{"formula": "low-density amorphous structure of InGaZnO₄ at 5.24 grams per cubic centimetre", "case": "Ga atom (neighbours O at 1.82, 1.84, 1.84 and 1.87 Å; nearest metal Ga at 3.08 Å; 4.58 Å from the defect) at an O vacancy holding one H (charge 0; as H on metal; the missing O was bonded to 1 In, 1 Ga and 1 Zn; nearest metals In at 1.5 Å, Ga at 1.8 Å, Zn at 2.2 Å, Zn at 3.4 Å and Zn at 3.5 Å)", "xc": "r2SCAN", "remark": "not checked against measurements; a learned potential made the glass; this method's Ga and In couplings were 30 to 70% too small in two measured radicals; the isotropic part lacks core polarization; this form is never the stable one in HSE06", "isotropic ⁶⁹Ga hyperfine interaction A_iso [MHz]": 84.4, "⁶⁹Ga principal hyperfine coupling (smallest in magnitude) [MHz]": 80.6, "intermediate-magnitude principal value of the ⁶⁹Ga hyperfine tensor [MHz]": 81.1, "principal value of A(⁶⁹Ga) with the largest magnitude [MHz]": 91.5}
{"formula": "a-GaZnO (Ga:Zn = 1:1)", "case": "Zn atom (bonded to 4 O and 1 H; to 4 O without the defect; 1.79 Å from the defect) at an O vacancy holding one H (charge +1; as H on metal; the missing O was bonded to 1 Ga and 3 Zn; nearest metals Zn at 2.0 Å, Zn at 2.0 Å, Ga at 2.1 Å, Zn at 2.1 Å and Ga at 3.2 Å)", "xc": "HSE06 on r2SCAN geometries", "remark": "such values missed their lab check; a learned potential made the glass", "⁶⁷Zn NQCC (C_Q) [MHz]": -16.7}
{"formula": "hexagonal lanthana", "case": "Ge(La)–V(O) complex, charge 0, spin 1/2, on the O site with 4 La at a mean 2.39 Å, about Cs symmetry, nucleus: La with 6 O at 2.36 to 2.56 Å, 3.97 Å from the atom with the most spin, mean of 2 alike", "xc": "HSE06", "remark": "this charge is never the stable one", "spin density integrated over the atom's Voronoi cell [electrons]": 0.032, "integrated s spin density inside the atomic PAW sphere [electrons]": 0.001, "PAW-sphere p spin population of the atom [electrons]": 0.002, "atomic d spin population ρd (PAW sphere) [electrons]": 0.006, "f component of the site's PAW-sphere spin magnetisation [electrons]": 0.001}
{"formula": "hydroxylated monoclinic ZrO₂ (-111) with a bridging OH density of 4.5 nm⁻²", "case": "reaction O-Zr(NEt2)3* + H2O → O-Zr(NEt2)2(OH)* + HNEt2 (co-reactant's ligand exchange; following O-H* + Zr(NEt2)4 → O-Zr(NEt2)3* + HNEt2; the grafted Zr is bonded to two O of the surface), simulation cell of area 1.33 nm²", "xc": "HSE06-D3(BJ)//r2SCAN+rVV10", "remark": "not checked against measurements; includes a rearrangement after desorption; other bonds change too", "desorption energy of the gas-phase product [eV]": -0.12}
{"formula": "an O vacancy near the interface of amorphous Al2O3 on monolayer MoS2", "case": "1.5 Å into the amorphous Al2O3 from interface 1", "xc": "HSE06+D3(BJ)", "remark": "one site in one model; one charge is only metastable; this method missed its lab check", "ε(+1/0) − E_VBM (monolayer MoS₂) [eV]": 2.23}
{"formula": "SiHCl₃(ads) → SiHCl₂(ads) + Cl(ads) on the Rh(100) surface", "xc": "optB88-vdW//rev-vdW-DF2", "remark": "the same calculation in rev-vdW-DF2 missed its lab check; it probably has a faster way to split; further bonds break past the saddle", "barrier height from the adsorbed reactant to the transition state [eV]": 0.13, "energy of the activated complex relative to the reactant in the gas phase [eV]": -0.57}
{"formula": "interstitial H near the interfaces of HfO₂ over SiO₂ on Si(001)", "case": "interface 1: SiO₂/top Si(001) face, depth into amorphous SiO₂: 1.3 Å, bonded neighbors: 1 Si (charge +1), 1 Si (charge -1)", "xc": "HSE06", "remark": "one site in one model; its rebonding leaves an atom further out short of a bond", "M_tot (spin) for charge state 0 [μB]": 1, "d(H–Si), shortest bond of the H atom, q = 0 [Å]": 1.477, "IAO charge on the hydrogen atom (q = 0) [e]": -0.16, "largest local magnetic moment by Hirshfeld analysis, on Si, charge state 0 [μB]": 0.48}
{"formula": "clean Si(001)-2×1, with its top two layers of Ge", "case": "band of the As-H stretch of AsH2 bonded to Ge (2 modes per cell) at the reacting site after the step AsH3(g) → AsH2* + H* (at the two atoms of one dimer (bare Ge and bare Ge)), 2.4 nm² cell", "xc": "r2SCAN+rVV10", "remark": "the product may have lower forms", "intensity-weighted harmonic frequency ΣI_iω_i/ΣI_i [cm⁻¹]": 2141, "anharmonic frequency (Morse estimate) [cm⁻¹]": 2060, "harmonic frequency ω of the deuterated analog (D for H) [cm⁻¹]": 1525}